DFT-PBEsol run on Zr3Mn3Ge2Si (P-62m), (10-10) surface plane, 5.7 Å film finished: net magnetization = 0.66 μB/atom
HSE12s run on TiFe2Al5 (I4/mmm), (100) surface plane, 3.9 Å film finished: net magnetization = 0.79 μB/atom
DFT-r2SCAN run on CoAg3Cu2 (C2/m), (100) surface plane, 12.3 Å film finished: net magnetization = 0.30 μB/atom
vdW-DF2 run on PrNiON (Pmmm) finished: net magnetization = 0.38 μB/atom
DFT-HSE06 run on Fe10Si, (100) thin film, about 10 Å thick, with Ru for the outermost Fe finished: net magnetization = 2.50 μB/atom
DFT-r2SCAN run on PtFeO2 (R-3m), (11-20) surface, 6.9 Å film finished: net magnetization = 1.19 μB/atom
DFT-HSE06 run on Mn2CoAl (P4mm), (110) surface plane, 8.0 Å film finished: net magnetization = 2.33 μB/atom
DFT-PBEsol run on SrNi2ZnF8 (Cmmm) finished: net magnetization = 0.33 μB/atom
rMS-RPBEl run on plutonium monosulfide (Fm-3m) finished: net magnetization = 2.88 μB/atom
WC run on vanadium dioxide (Cmcm), (110) surface plane, 14.0 Å film finished: net magnetization = 0.33 μB/atom
DFT-HSE06 run on Mn3Sn (P63/mmc), (10-10) surface plane, 4.6 Å film finished: net magnetization = 2.87 μB/atom
DFT-PBEsol run on TaMnPt2 (I4/mmm), (100) surface plane, 5.8 Å film finished: net magnetization = 0.85 μB/atom
DFT (LDA) run on Cr2Rh3Pt4 (C2/m), (001) surface plane, 7.6 Å film (remark: not the ground state) finished: net magnetization = 0.35 μB/atom
DFT-PBEsol run on Ti3AlGa (Cm) finished: net magnetization = 0.15 μB/atom
DFT-HSE06 run on Cd2CuP2O8 (P-1), (001) surface, 19.5 Å film finished: net magnetization = 0.08 μB/atom
PBEsol+U run on scheelite-type praseodymium arsenate finished: net magnetization = 0.33 μB/atom
AM05 run on Co2PdNi2, (10-11) film, about 9 Å thick (on the ordered crystal's own axes), with Cu for the outermost Pd finished: net magnetization = 0.97 μB/atom
DFT-PBEsol run on NiGaO3 (R-3), (110) surface plane, 8.0 Å film finished: net magnetization = 0.20 μB/atom
DFT-PBEsol run on CoNi3Pt4 (I4/mmm) finished: net magnetization = 0.69 μB/atom
DFT-r2SCAN run on Fr2NaFeCl6 (Fm-3m) finished: net magnetization = 0.50 μB/atom
DFT (LDA) run on Ti2FeIr (Fm-3m) finished: net magnetization = 0.18 μB/atom
DFT-HSE06 run on BaRu2O8 (C2/m), (110) surface plane, 4.7 Å film finished: net magnetization = 0.18 μB/atom
HSE06+D3(BJ) run on MnTa2S6 (C2/m), free-standing 2D crystal, 1 layer finished: net magnetization = 0.11 μB/atom
DFT-r2SCAN run on NiGaF6 (R-3), (10-10) surface, 5.6 Å film finished: net magnetization = 0.25 μB/atom
DFT-r2SCAN run on Fe4Pt2Pd2Ni (C2/m) finished: net magnetization = 1.64 μB/atom
DFT-PBEsol run on Sr2FeTaO6 (P21/c), (010) surface plane, 11.2 Å film (remark: not the ground state) finished: net magnetization = 0.50 μB/atom
DFT-r2SCAN run on CsTiTe2 (C2/c), (001) surface plane, 5.9 Å film finished: net magnetization = 0.25 μB/atom
DFT-PBEsol run on RuCo4Ga3 (P4/mmm) finished: net magnetization = 0.13 μB/atom
DFT-PBEsol run on GdVO3 (Pnma), (001) surface plane, 7.9 Å film (remark: not the ground state) finished: net magnetization = 1.78 μB/atom
DFT-PBEsol run on VHfTaO6 (P42nm), (100) surface plane, 9.5 Å film finished: net magnetization = 0.22 μB/atom
MGGAC run on MgFe2 (P63/mmc), (10-10) surface plane, 8.3 Å film finished: net magnetization = 1.78 μB/atom
DFT-PBEsol run on VRu4Ge3 (I4/mmm) finished: net magnetization = 0.10 μB/atom